According to r²SCAN+rVV10, the reaction Al* + F* + SiCl4(g) → AlCl* + SiFCl3(g) at a top Al atom (originally bonded to 5 F) on (112̄0) facet of α-AlF₃ (cell area 1.39 nm²) (remark: not checked against measurements) has a ligand-uptake reaction energy of -0.27 eV.
According to rev-vdW-DF2//r²SCAN+rVV10, the reaction Al(HCOO)* + F* + HCOOH(g) → Al(HCOO)2* + HF(g) at a top Al atom (originally bonded to 3 F and 3 O) on surface-fluorinated α-Al₂O₃(0001), 10.2 F nm⁻² (restructured surface, 1.37 nm² supercell) (remark: not checked against measurements; the starting site has a lower form; the surface has many rebuilt forms, and lower ones may exist) has a ligand-uptake reaction energy of -0.53 eV.
At the HSE06-D3(BJ)//r²SCAN+rVV10 level, the reaction Hf(acac)2* + F* + Sn(acac)2(g) → Hf(acac)3* + SnF(acac)(g) at a top Hf atom (originally bonded to 5 F and 1 O) on amorphous HfO2 with 6.7 F per nm² (1.19 nm² cell) (remark: not checked against measurements; a state may be metastable; crowded by its periodic images; one patch of a glass that a learned potential made; the surface is metastable, as it has a lower form) shows a ligand-uptake reaction energy of -0.49 eV.